Computed values

TiNb3Ga2, (010) film, about 13 Å thick (on the ordered crystal's own axes), with Al for the outermost Ga by DFT-LDA → work function φ 4.3 eV
Hf3Se8Sn (P2/m, no. 10), sheet, 1 monolayer by HSE06+D3 → ionisation energy 6.3 eV